Computed values

compound & symmetry & method & result \\
\hline
Ge$_{3}$PS$_{4}$Y$_{8}$ & R$\bar{3}$m & r2SCAN & Y 4d PDOS at E$_{F}$ (states/eV/Y atom) 0.24; Ge 4s PDOS at E$_{F}$ (states/eV/Ge atom) 0.001; Ge 4p PDOS at E$_{F}$ (states/eV/Ge atom) 0.14; P 3p PDOS at E$_{F}$ (states/eV/P atom) 0.043; S 3p PDOS at E$_{F}$ (states/eV/S atom) 0.040 \\
In$_{5}$IrPu & P4/mmm & r2SCAN & Pu 6d PDOS at E$_{F}$ (states/eV/Pu atom) 0.39; Pu 5f PDOS at E$_{F}$ (states/eV/Pu atom) 1.72; Ir 5d PDOS at E$_{F}$ (states/eV/Ir atom) 0.29; In 5s PDOS at E$_{F}$ (states/eV/In atom) 0.026; In 5p PDOS at E$_{F}$ (states/eV/In atom) 0.20 \\
AgMgSe$_{4}$Sn & Imma & r²SCAN+rVV10 & Ag 4d PDOS at E$_{F}$ (states/eV/Ag atom) 0.35; Sn 5s PDOS at E$_{F}$ (states/eV/Sn atom) 0.016; Sn 5p PDOS at E$_{F}$ (states/eV/Sn atom) 0.033; Se 4p PDOS at E$_{F}$ (states/eV/Se atom) 0.47 \\
Ba$_{10}$MnO$_{20}$Ru$_{4}$ & I4/mmm & r²SCAN+U & Ba 5d PDOS at E$_{F}$ (states/eV/Ba atom) 0.047; Mn 3d PDOS at E$_{F}$ (states/eV/Mn atom) 0.16; Ru 4d PDOS at E$_{F}$ (states/eV/Ru atom) 1.68; O 2p PDOS at E$_{F}$ (states/eV/O atom) 0.17 \\